First-principles data

[Stillinger-Weber (force field)] Cd4HgSeTe4 [P1]: modulus of rigidity (Hill average) = 20.18 GPa, Hill Young's modulus EH = 52.58 GPa, max. Γ phonon freq. (computed cell) = 226.9 cm⁻¹, Cd5SeTe4–Hg5SeTe4 mixing energy (I-4 endmembers as reference) = 1.453 meV per atom, polycrystalline Poisson's ratio ν (Hill average) = 0.303, longitudinal acoustic velocity (polycrystalline average) = 3.363 km/s
[SevenNet-l3i5 (machine-learned potential)] LaGe3 [R-3m]: modulus of rigidity (Hill average) = 18.82 GPa, Hill Young's modulus EH = 50.93 GPa, C11 = 101.8 GPa, C12 = 57.92 GPa, C13 = 39.15 GPa, C33 = 65.36 GPa
[PET-MAD-S 1.6 (machine-learned potential)] MgZr2Mo [P4/mmm]: modulus of rigidity (Hill average) = 29.05 GPa, Hill Young's modulus EH = 76.57 GPa, C11 = 146.4 GPa, C12 = 54.29 GPa, C13 = 51.05 GPa, C33 = 70.36 GPa
[PET-OMAD-S (machine-learned potential)] TaNbV10 [C2/m]: modulus of rigidity (Hill average) = 19.93 GPa, Hill Young's modulus EH = 57.45 GPa, max. Γ phonon freq. (computed cell) = 272.0 cm⁻¹, NbV5–TaV5 mixing energy (Cmmm endmembers as reference) = 0.716 meV per atom, polycrystalline Poisson's ratio ν (Hill average) = 0.442, longitudinal acoustic velocity (polycrystalline average) = 4.913 km/s
[DFT (r2SCAN)] Bi6O8S [R-3]: modulus of rigidity (Hill average) = 22.18 GPa, Hill Young's modulus EH = 47.15 GPa, C11 = 57.55 GPa, C12 = -6.75 GPa
[DFT (r2SCAN)] HgAsP [R3m]: modulus of rigidity (Hill average) = 13.28 GPa, Hill Young's modulus EH = 33.76 GPa, C11 = 96.02 GPa, C12 = 19.96 GPa, C13 = 6.99 GPa
[SevenNet-l3i5 (machine-learned potential)] Nb3V3GeSi2 [P-62m]: modulus of rigidity (Hill average) = 73.92 GPa, Hill Young's modulus EH = 194.9 GPa, C11 = 278.6 GPa, C12 = 141.8 GPa, C13 = 143.1 GPa, C33 = 211.3 GPa
[MACE-MPA-0 (machine-learned potential)] Ba4Mg3Ag [P4/mmm]: modulus of rigidity (Hill average) = 11.90 GPa, Hill Young's modulus EH = 29.14 GPa, C11 = 29.58 GPa, C12 = 11.55 GPa, C13 = 12.60 GPa, C33 = 26.07 GPa
[PET-OMat-S (machine-learned potential)] CrV2MoN4 [P3m1]: modulus of rigidity (Hill average) = 238.0 GPa, Hill Young's modulus EH = 582.1 GPa, C11 = 608.5 GPa, C12 = 180.1 GPa, C13 = 187.4 GPa, C33 = 862.2 GPa
[PET-OMat-S (machine-learned potential)] Hf11ZrFe2Ni2 [Amm2]: modulus of rigidity (Hill average) = 48.29 GPa, Hill Young's modulus EH = 127.3 GPa, max. Γ phonon freq. (computed cell) = 160.2 cm⁻¹, Hf6FeNi–Zr6FeNi mixing energy (I4/mmm endmembers as reference) = -2.438 meV per atom, polycrystalline Poisson's ratio ν (Hill average) = 0.318, longitudinal acoustic velocity (polycrystalline average) = 3.803 km/s
[MACE-MPA-0 (machine-learned potential)] Mo3SiGe5 [C2]: modulus of rigidity (Hill average) = 111.1 GPa, Hill Young's modulus EH = 278.0 GPa, max. Γ phonon freq. (computed cell) = 305.5 cm⁻¹, MoSi2–MoGe2 mixing energy (P6222 endmembers as reference) = 18.68 meV per atom, polycrystalline Poisson's ratio ν (Hill average) = 0.251, longitudinal acoustic velocity (polycrystalline average) = 6.345 km/s
[PET-OMat-S (machine-learned potential)] Mg2NbIr [F-43m]: modulus of rigidity (Hill average) = 56.81 GPa, Hill Young's modulus EH = 149.7 GPa, C11 = 185.0 GPa, C12 = 112.5 GPa, C44 = 76.77 GPa, polycrystalline Poisson's ratio ν (Hill average) = 0.317
[MACE-MPA-0 (machine-learned potential)] Cs3K2LiBi2 [R-3m]: modulus of rigidity (Hill average) = 5.69 GPa, Hill Young's modulus EH = 14.69 GPa, C11 = 20.44 GPa, C12 = 8.16 GPa, C13 = 4.21 GPa, C33 = 32.04 GPa
[DFT (r2SCAN)] AgZn2GaTe4 [Pm]: modulus of rigidity (Hill average) = 18.29 GPa, Hill Young's modulus EH = 48.28 GPa, max. Γ phonon freq. (computed cell) = 219.0 cm⁻¹, polycrystalline Poisson's ratio ν (Hill average) = 0.320, longitudinal acoustic velocity (polycrystalline average) = 3.479 km/s, transverse sound velocity vt of the polycrystalline aggregate = 1.791 km/s
[MACE-MPA-0 (machine-learned potential)] La3Pt2Cu4 [C2/m]: modulus of rigidity (Hill average) = 16.54 GPa, Hill Young's modulus EH = 46.16 GPa, polycrystalline Poisson's ratio ν (Hill average) = 0.396, longitudinal acoustic velocity (polycrystalline average) = 3.246 km/s, transverse sound velocity vt of the polycrystalline aggregate = 1.349 km/s, elastic-constant Debye temperature TD = 163.3 K
[PET-MAD-S 1.6 (machine-learned potential)] YSc5N6 [P2/m]: modulus of rigidity (Hill average) = 155.0 GPa, Hill Young's modulus EH = 362.7 GPa, polycrystalline Poisson's ratio ν (Hill average) = 0.170, longitudinal acoustic velocity (polycrystalline average) = 9.156 km/s, transverse sound velocity vt of the polycrystalline aggregate = 5.774 km/s, elastic-constant Debye temperature TD = 830.1 K